compound  case  theory  remark  zinc-67 quadrupolar coupling C_Q [MHz]
amorphous indium zinc oxide with an atomic In:Zn ratio of 1:2  Zn atom (bonded to 4 O; 2.49 Å from the defect) at an O vacancy (charge +2; the missing O was bonded to 4 Zn; nearest metals Zn at 2.0 Å, Zn at 2.1 Å, Zn at 2.3 Å, Zn at 2.5 Å and Zn at 3.5 Å)  LAK on r2SCAN geometries  such values missed their lab check; a learned potential made the glass; includes a lasting rearrangement of the glass; the sign means little, as η is near 1  -21.4
amorphous In-Ga-Zn oxide (In:Ga:Zn = 2:1:3)  Zn atom (bonded to 4 O and 1 H; to 4 O without the defect; 1.80 Å from the defect) at two interstitial H from a split H2 (charge 0; as one H on metal and a hydroxyl; the metals nearest to either H are Zn at 1.7 Å, Zn at 1.8 Å, Zn at 2.2 Å, In at 2.6 Å and In at 2.8 Å)  LAK on r2SCAN geometries  such values missed their lab check; a learned potential made the glass  -4.9